Computed values

compound	space group	system	theory	calculated electronic band gap [eV]
hexagonal Sc₃C	P6₃/mcm, #193	-	HSE06	0.00
rhombohedral In₃Al₂P₃Sb₂	R3m, #160	+0.75% [112̄0]/[0001] shear strain	LDA	0.00
trigonal SrCaHg₂Sn₂	P3m1, #156	-	BEEF-vdW	0.00
cubic NbCoNiAl	F4̄3m, #216	4.5 GPa	mBEEF	0.00
monoclinic MoZr₂N	C2/m, #12	-	PBEsol+DMFT	0.00
AgGa3P2Se2	P-4m2	-	PBEsol	0.49
monoclinic ZnCuAg₄	C2/m, #12	-	HSE06	0.00
BaPdZn2Sn	Imm2	at 2 GPa	vdW-DF-cx	0.00
trigonal Th₂NAsO	P3m1, #156	-	PBEsol	0.79
monoclinic Al₄Se₃S₃	Cm, #8	+0.5% uniaxial deformation along [001]	r2SCAN+D3(BJ)	1.93
tetragonal NbSbP₂O₁₀	P4mm, #99	under biaxial strain of +1.6% in the (001) plane, other dimensions fixed	HISS+SOC	3.91
trigonal AlSnSe₃	P3̄1m, #162	-	HSE06+D3(BJ)	0.99